Simulation summary

Task: estimate the DFT-LDA result for NbCo$_{2}$Si in Fm-3m.
Answer: average volume per atom 11.9 Å³/atom

Task: estimate the LAK result for W$_{2}$CoAl$_{3}$ in R-3m.
Answer: electronic density of states near the Fermi level (within about 0.2 eV) 0.273 states/eV per atom

Q: What does DFT (PBEsol) give for Pd$_{8}$Sn$_{2}$Bi in C2/m (+0.8% uniaxial strain along [100])?
A: The electronic density of states near the Fermi level (within about 0.4 eV) is 0.472 states/eV per atom, the strain energy per atom is 0.240 meV/atom and the applied uniaxial stress (σ > 0 for tension) is 0.646 GPa.

Q: What does r2SCAN+rVV10 give for TiPt$_{6}$Sn in P4/mmm (remark: doubtful: it includes the strain energy of another functional's geometry)?
A: The formation energy from the elements is -0.69 eV atom⁻¹.